At the MS1 level, Cs₃Ga₃Sb₂AsH₃ in #146 shows an energy of mixing from CsGaSbH and CsGaAsH in the P3m1 structure of 0.549 meV/atom.